{"compound": "bcc Na", "method": "GGA-PBE", "a-axis lattice constant [Å]": 4.199, "crystal density [g/cc]": 1.031, "mean nearest-neighbour (NN) spacing [Å]": 3.636, "measured": "a = 4.28 Å, density 0.97 g/cm³ (β, bcc, 293 K)"}